According to r2SCAN+rVV10, Ta2O2Cl5 (C2/m) has a density of 4.91 g/cm³, an energy above competing phases of 2 meV/atom and a cohesive energy of 5.33 eV/atom.

According to r2SCAN+rVV10, Li3Co3Te2O12 (P-1, no. 2) (remark: the magnetic order is undecided) has a largest atomic moment of 2.90 μB, a magnetisation of 0.24 T and a lead of parallel spins over the best other order of 0.0 meV per magnetic atom.

According to r2SCAN+U, CoMnFeO4 (P4122) has an energy of formation of -1.7 eV/atom.

According to GGA-PBE, AgF4 (Cmce, no. 64) has a density of 3.67 g/cm³, a cohesive energy of 2.22 eV/atom and a states at Fermi level of 0.69 per eV per atom.

At the r²SCAN level, Cs4Ni3In5 (P-3m1, no. 164) (ISPIN = 1) shows a density of 3.76 g/cm³, a cohesive energy of 2.57 eV/atom and a states at Fermi level of 0.52 per eV per atom.

According to r²SCAN, YbNi4B (P6/mmm, no. 191) has a net moment of 0.0 μB/atom.

At the HSEsol level, CsNaPdAs2 (Cmcm) shows a theoretical band gap of 1.4 eV.

At the r²SCAN level, FeGeP2 (Pna21, no. 33) shows a density of 4.10 g/cm³ and a cohesive energy of 3.89 eV/atom.

At the GGA-PBE level, Ce3Co3As4 (I-43d, no. 220) shows a density of 8.06 g/cm³, an energy above competing phases of 113 meV/atom, a cohesive energy of 4.85 eV/atom and a states at Fermi level of 1.73 per eV per atom.

According to r2SCAN+U+rVV10, Cs2Co2O5 (R32, no. 155) has a largest atomic moment of 2.79 μB, a magnetisation of 0.00 T and a lead of parallel spins over the best other order of -450 meV per magnetic atom.

According to r2SCAN+rVV10, SnTaO2F3 (Cc, no. 9) (ISPIN = 1) has a volume of 15 Å³/atom.

At the r2SCAN+D3 level, Cu6I5Br (P3m1) shows a density of 5.97 g/cm³ and an energy above competing phases of 7 meV/atom.

According to r2SCAN+rVV10, Cu2(OH)Cl3 (P-1, no. 2) has a volume of 17 Å³/atom.

According to HSE, GeBr2Cl (C2/m, no. 12) has a theoretical least direct gap of 3.99 eV.

According to a fit to the RPA's screening (on r2SCAN's bands), Li2ZnGeS4 (I-4, no. 82) has an inverse range of the screening of 1.22 Å⁻¹.

According to GGA-PBE, CrSeBr (P3m1, no. 156) has a theoretical least direct gap of 1.41 eV.

At the r2SCAN+U level, Mn3(CO3)F5 (P-62m, no. 189) shows a density of 3.86 g/cm³, an energy above competing phases of 182 meV/atom and a states at Fermi level of 0.11 per eV per atom.

At the r²SCAN level, LiCrTc2O6 (R3, no. 146) shows an energy of formation of -1.9 eV/atom.

At the HSE level, orthorhombic PbF2 shows a net moment of 0.0 μB/atom.

According to r2SCAN+rVV10, HgAu2S2 (P41) has a volume of 23 Å³/atom.

At the r²SCAN level, Mg2Ru4IrSi3 (R3m, no. 160) shows a volume of 13 Å³/atom.

According to r²SCAN, LaAuZn (Pnma, no. 62) has a shear modulus of 21 GPa and a Young's modulus of 57 GPa.

According to HSE06+D3, LiMnP (P42/mmc, no. 131) has a theoretical least direct gap of 2.84 eV and a density of 3.28 g/cm³. As measured, LiMnP (LiMnP type, P4/nmm) has a density of 3.05 g/cm³ (measured density).

According to r2SCAN+rVV10, SrHSeI (P63mc, no. 186) has a volume of 31 Å³/atom.